DFT results

Eu$_2$Ca$_4$Sn$_3$Pb$_5$ in #5 | HSE06 hybrid DFT (remark: doubtful: it includes the strain energy of another functional's geometry) | ΔH$_{mix}$ relative to EuCa$_2$Sn$_4$ (Immm) and EuCa$_2$Pb$_4$ (Immm): 10.06 meV atom⁻¹